r2SCAN+rVV10 run on Pm-3m PdCu3(110) on F-43m CdS(110) (remark: this method failed a lab check: work of separation) finished: W_sep = 1.53 J/m2
r²SCAN run on ZrGe contact on α-Ga2O3 (11-20) finished: areal energy density of the interface = -3.39 J/m2
r²SCAN run on As substituting for Si at the Si(111)/SiO2 interface (abrupt model), 1.95·10¹⁴ at./cm² (remark: energies inside the oxide are probably several eV too high; an idealized interface; this method failed its lab check) finished: energy of the substitutional solute deep inside the Si region, relative to the primary interface site = 0.12 eV, substitutional dopant energy in the sixth silicon atomic layer from the interface, referenced to the primary interface site = 0.16 eV, ΔE (substituting for Si in Si atomic layer 3, relative to the main interface site) = 0.19 eV, relative energy (Si site in the 2nd Si atomic layer vs. main interface site) = 0.00 eV, energy with respect to the main interfacial site when replacing Si in the first atomic layer of silicon = 1.65 eV, energy difference ΔE (Si site in the bulk-like region of SiO2 minus main interfacial site) = 6.47 eV
r²SCAN run on Mo3Os on InAlP2(001) finished: areal energy density of the interface = 0.82 J/m2